First-principles data

RPBE//r2SCAN+rVV10 run on LaCl3(10-10), reaction La(OCH3)* + Cl* + CH3OH(g) → La(OCH3)2* + HCl(g) at a top La atom (originally bonded to 8 Cl), 1.96 nm² cell (remark: not checked against measurements) finished: energy change on ligand uptake = 0.68 eV
HSE06 on r2SCAN+rVV10 geometries run on Zn-Sn codoped zincblende GaN with 4.17% and 4.17% of the cations replaced, respectively, no applied stress, one SQS realization with cell contents Ga44Zn2Sn2N48 (remark: not checked against measurements) finished: valence band offset relative to the wurtzite phase (anion-aligned) = 0.36 eV, conduction band minimum relative to that of the wurtzite phase, anion-aligned = -0.22 eV
harmonic transition-state theory on r2SCAN+rVV10//rev-vdW-DF2 run on dissociation of adsorbed SiF(CH3)2 into adsorbed Si(CH3)2 and F on Pt(111) (remark: the same calculation in rev-vdW-DF2 missed its lab check on barriers) finished: log10(k1/s⁻¹), forward step, T = 200 °C = -3.2, log10(k1/s⁻¹), forward step, T = 300 °C = -0.3, log10(k1/s⁻¹), forward step, T = 400 °C = 1.6, log10 of the reverse reaction rate per site in s⁻¹ at unit coverages and 300 °C = 11.4
PBE0-D3(BJ) on r2SCAN+rVV10 geometries run on GeSe in the amorphous state, one Ar atom, at one supercell's bottleneck, with a closest Ar–Se contact of 3.08 Å and its centre 2.47 Å from the nearest atom of the empty host (remark: not checked against measurements; a learned potential made the glass; bonds of the glass change; what the saddle joins is unconfirmed; the barrier is only a lower bound for its path; a lower path may be missing) finished: ETS − E_gas for permeation (TS: highest point of the easiest path through the glass, gas: free-gas reference state) = 1.81 eV, ETS − E_min for diffusion (TS: highest point of the easiest path through the glass, min: lowest-energy site) = 1.46 eV
r2SCAN run on beta-trisilicon tetranitride, C(Si)-V(N) complex, N site with 3 Si ligands, mean bond length 1.73 Å, net spin moment 1 μB when the charge is +2 and 0 μB when it is +1 (remark: one charge is never the lowest (negative U); one charge would lose its carrier to a band; from an extrapolated curve; such barriers missed their lab check, and real ones can be far lower) finished: Marcus barrier height for electron trapping at the defect with charge +2 = 2.33 eV, Marcus barrier for hole capture in charge state +1 = 0.45 eV
r2SCAN run on InAs (F-43m) with Sn replacing 3.12% of the As atoms (5.6×10²⁰ cm⁻³), periodic neutral dopants, pristine r2SCAN+rVV10 cell (remark: not checked against measurements) finished: spin-orbit correction to the Fermi level's depth below the valence band maximum of the undoped host with rigid bands at the same hole density = 0.095 eV
one-shot HSE06 on r2SCAN+rVV10 orbitals and geometries run on wurtzite AlN (10-10) slab model (space group P63mc, 6 cation layers, no substrate), 1 Ga_Al in a bare 3×2 cell of 92 Å², dopants in the innermost layers (remark: not checked against measurements) finished: solution energy (taking up wurtzite GaN and giving off wurtzite AlN) = 0.042 eV per Ga
r2SCAN with half a core hole run on low-density a-InGaZnO4 model with ρ = 4.75 g·cm⁻³, O atom (neighbours Ga at 1.80 Å (which has 4 O), Zn at 1.95 Å (4 O), In at 2.13 Å (5 O)), quenched, defect-free, sample ID 7, 1 eV broadening applied, energy calibrant: measured ZnO peak (remark: such values missed their lab check; a learned potential made the glass) finished: oxygen K-edge XAS onset (0.25 Mb cross-section threshold) = 532.17 eV, centroid energy of the O K-edge absorption spectrum between 528 and 548 eV = 538.93 eV, energy of the 1st of 2 peaks in the oxygen K-edge X-ray absorption spectrum = 536.5 eV, energy of the 2nd of 2 peaks in the O K-edge XANES = 541.8 eV